{"compound": "AcMnN2", "space_group": "Cmce", "method": "DFT (r2SCAN)", "remark": "the crystal is unstable", "decomposition energy per N₂ released [eV per molecule]": 2.92}
{"compound": "Ba₂Sr₂MnFeWSbO₁₂", "space_group": "P4₂", "method": "hybrid DFT (HSE06)", "calculated electronic band gap [eV]": 1.78}